Calculated properties

Task: estimate the DFT-PBEsol result for Va(Ga)⁰ in Ga₂RuHf₆ (P-62m) (27-atom supercell, elemental reference states).
Answer: energy of formation 3.29 eV

Q: What does DFT-HSE06 give for Va(Ru)⁰ (12-fold site) in Ru₂Si (C2/m) (36-atom cell, Si-rich growth conditions) (remark: doubtful: it includes the strain energy of another functional's geometry)?
A: The energy of formation is 2.08 eV.

Task: estimate the MS-B86bl result for Va(In)⁰ (next to 3 As and 1 Sb) in In₄As₃Sb (Pmm2) (32-atom supercell, elemental reference states) (remark: doubtful: it includes the strain energy of another functional's geometry).
Answer: energy of formation 2.56 eV

Task: estimate the DFT-HSE06 result for Va(Ag)⁰ (next to 6 Ca and 3 Sr) in Ag₂Ca₄Sr (P2₁/m) (28-atom supercell, elemental reference states) (remark: doubtful: it includes the strain energy of another functional's geometry).
Answer: energy of formation 0.97 eV

Task: estimate the PET-MAD-S 1.6 (machine-learned potential) result for Va(S)⁰ (site 2 of 5) in Zr₂Hf₂S₅Te₃ (P1) (24-atom supercell, elemental reference states) (remark: doubtful: it includes the strain energy of another functional's geometry).
Answer: energy of formation 3.91 eV

Task: estimate the MACE-MPA-0 (machine-learned potential) result for Va(Ru)⁰ in RhRuTi₂ (Fm-3m) (32-atom supercell, elemental reference states).
Answer: energy of formation 2.00 eV

Task: estimate the DFT (LDA) result for a neutral Nb vacancy in TaNb3C4 (Pm-3m) (32-atom cell, from the pure elements) (remark: doubtful: it includes the strain energy of another functional's geometry).
Answer: energy of formation 5.47 eV

Task: estimate the DFT-PBEsol result for Va(Hf)⁰ in TaHfC₂ (R-3m) (28-atom supercell, elemental reference states).
Answer: energy of formation 6.60 eV

Task: estimate the DFT-PBEsol result for Va(Ti)⁰ (next to 1 C and 5 N) in NbTi₂CN₂ (I4mm) (54-atom supercell, elemental reference states).
Answer: energy of formation 4.16 eV

Q: What does DFT-r2SCAN give for Oᵢ⁰ in Mn₂RaO₃ (C2/m) (36-atom supercell, elemental reference states)?
A: The energy of formation is -1.72 eV.

Q: What does DFT-HSE06 give for S(Pd)⁰ in SnPdS (Pca2₁) (24-atom supercell, elemental reference states) (remark: doubtful: it includes the strain energy of another functional's geometry)?
A: The energy of formation is 1.49 eV.

Q: What does DFT-r2SCAN give for Hgᵢ⁰ in beta-Hg (32-atom supercell, elemental reference states) (remark: doubtful)?
A: The energy of formation is 0.32 eV.

Q: What does optB88-vdW give for Pd(P)⁰ in Pd₃MgP (P-1) (30-atom supercell, elemental reference states) (remark: doubtful: it includes the strain energy of another functional's geometry)?
A: The energy of formation is 1.49 eV.

Task: estimate the DFT-PBEsol result for Bi(Rh)⁰ in Bi₄Au₂Rh (C2/m) (28-atom supercell, elemental reference states).
Answer: energy of formation 1.64 eV

Q: What does SevenNet-l3i5 (machine-learned potential) give for a neutral Au vacancy (site 2 of 3) in Ca2Au4Ga3Sn (P-4m2) (30-atom cell, from the pure elements)?
A: The energy of formation is 0.91 eV.

Task: estimate the DFT-PBEsol result for a neutral Ir vacancy in ZrTiFe2Ir2Al2 (P-4m2) (32-atom cell, from the pure elements).
Answer: energy of formation 3.11 eV

Q: What does mBEEF give for Si(Pt)⁰ (4-fold site) in Pt₃MnY₂Si₄ (P-4m2) (30-atom supercell, elemental reference states) (remark: doubtful: it includes the strain energy of another functional's geometry)?
A: The energy of formation is 0.39 eV.

Task: estimate the DFT-r2SCAN result for Fᵢ⁰ in PbMgSe₂ (P-1) (32-atom supercell, elemental reference states).
Answer: energy of formation -2.97 eV

Q: What does DFT (LDA) give for a neutral Al-on-Ca antisite (4-fold site) in Ca4ZnAl (P4/mmm) (24-atom cell, from the pure elements) (remark: doubtful: it includes the strain energy of another functional's geometry)?
A: The energy of formation is 0.41 eV.

Task: estimate the vdW-DF-cx result for Liᵢ⁰ in Se (P2₁2₁2₁) (32-atom supercell, elemental reference states) (remark: doubtful: it includes the strain energy of another functional's geometry).
Answer: energy of formation -1.31 eV

Task: estimate the MACE-MPA-0 (machine-learned potential) result for Kᵢ⁰ in Ta₂BaKO₆ (Fm-3m) (30-atom supercell, elemental reference states).
Answer: energy of formation 6.09 eV

Task: estimate the SevenNet-l3i5+D3(BJ) (machine-learned potential) result for Se(Al)⁰ in AlInSe₃ (Cmc2₁) (30-atom supercell, elemental reference states).
Answer: energy of formation 2.87 eV

Q: What does PET-OMAD-S (machine-learned potential) give for a neutral Sr vacancy in SrIn4Ga3 (P4/mmm) (32-atom cell, from the pure elements)?
A: The energy of formation is 2.21 eV.

Q: What does MS0 give for a neutral Se vacancy in Hg3ZnS2Se2 (Pmm2) (32-atom cell, from the pure elements) (remark: doubtful: it includes the strain energy of another functional's geometry)?
A: The energy of formation is 1.32 eV.